Simulation summary

Crystal; Symmetry; Case; Functional; Remark; Result; observed
Hg2SSe; P3m1; -; HSEsol; -; calculated VBM–CBM gap 0.00 eV; -
tetragonal hafnium disilicide (HfSi2); I4/mmm; -; PBE; -; "density 8.043 g/cc; average nearest-neighbour interatomic distance 2.681 angstrom; length of lattice vector a 3.273 angstrom; cell length c 9.043 angstrom; average nearest-neighbor distance at the 10-coordinate Hf site 2.854 angstrom"; HfSi2 (C49, Cmcm): density = 7.97 g/cm³
hexagonal MgP4Rh6; P-6m2; -1% (0001) biaxial strain; PBEsol; -; calculated VBM–CBM gap 0.00 eV; -
cubic Ba2CoMoO6; Fm-3m; -; MS2; -; net magnetization 0.30 Bohr magnetons per atom; -
monoclinic AlBr2Cl2Cu; Cm; +1% [010] uniaxial strain; LDA; doubtful; hole effective mass (harmonic mean over directions) 2.326 m0; -
tetragonal AlCa2O6Ta; P4/mmm; -; PBE; doubtful; hole effective mass (harmonic mean over directions) 1.196 m0; -
tetragonal FeLi2Te2; P-4m2; nonmagnetic calculation; r2SCAN; -; near-Fermi-level density of states (DOS, window half-width ≈ 0.4 eV) 0.894 states/eV per atom; -
tetragonal nickel (Ni); I4/mmm; -; LDA; doubtful; near-Fermi-level density of states (DOS, window half-width ≈ 0.4 eV) 2.191 states/eV per atom; -
SbBP2; P-3m1; -; PBE+D2; -; calculated VBM–CBM gap 0.00 eV; -
trigonal Al3As5Ga3Sb; P3m1; -; GFN1-xTB (tight binding); -; bulk modulus B0 61 GPa; -
rhombohedral GeMg2O6Si; R3; -0.5% (0001) biaxial strain; rigid-ion Morse (force field); -; volume per atom 9.5 Å³/atom; -
trigonal C6Si5Sn; P3m1; biaxially strained by -3.6% in the (10-10) plane, cell otherwise fixed; GFN1-xTB (tight binding); -; calculated minimum direct band gap 2.444 eV; -
WTi3O8; C222; +1.5% biaxial strain in the (010) plane; SevenNet-l3i5 (machine-learned potential); -; "E_strain 3.960 meV per atom; average in-plane stress (tensile positive) 3.479 GPa"; -
trigonal CdTe2Zn; P3m1; -1% (0001) biaxial strain; PBE; -; "hole effective mass (harmonic mean over directions) 0.187 m0; E_strain 1.712 meV per atom; average in-plane stress (tensile positive) -0.782 GPa"; -
trigonal Ge2MgO5W; P3m1; at p = 0.5 GPa; r2SCAN+rVV10; -; volume per atom 13.8 Å³/atom; -
θ-tantalum(III) nitride; -; -1.2% (0001) biaxial strain; PBE; -; lowest zone-centre optic mode frequency (negative when imaginary) 525.9 cm^-1; -